{"formula": "zeta-V2O5", "sg": "C2/m, #12", "xc": "hybrid DFT (HSE06)", "computed band gap [eV]": 3.00, "experimental value": "V2O5 (Pmmn): band gap = 2.17 eV"}
{"formula": "Li15Ni2Co15C64O64", "sg": "R3m", "xc": "DFT (r2SCAN)", "calculated density [g cm⁻³]": 1.76, "formation energy with respect to competing phases [meV atom⁻¹]": 357, "cohesive energy [eV per atom]": 5.65}
{"formula": "monoclinic Ta2Au6Al", "sg": "C2/m, #12", "case": "compare: mixture", "xc": "RPBE against the same mixture relaxed again", "RPBE reaction energy for formation from the competing phases [meV atom⁻¹]": 35}
{"formula": "trigonal ScGeTe3", "sg": "P-31m, #162", "xc": "DFT (r2SCAN)", "net spin moment [μB/atom]": 0.00}
{"formula": "Cd11Zn4AlPTe15", "sg": "Cm", "xc": "HSEsol", "computed smallest direct band-gap energy Eg,dir [eV]": 1.70, "formation energy with respect to competing phases [meV atom⁻¹]": 35}
{"formula": "Fe2Co3NiCuTe", "sg": "R-3m", "xc": "DFT (r2SCAN)", "remark": "the magnetic order is undecided", "net spin moment [μB/atom]": 1.44}
{"formula": "triclinic Mn4O4(HF)2(H5O2)(OH)4F5", "sg": "P-1, #2", "xc": "r2SCAN+rVV10", "modulus of elasticity in shear [GPa]": 29, "Young's modulus [GPa]": 72}
{"formula": "tetragonal CsMn6Ni4As2", "sg": "I4/mmm, #139", "xc": "DFT (r2SCAN)", "remark": "the magnetic order is undecided", "maximum local magnetic moment [μB]": 3.73, "saturation magnetisation μ_0M_s [T]": 1.31, "abs(P(EF)) [%]": 37, "energy change from FM to the most stable non-FM ordering [meV per magnetic atom]": 0.0}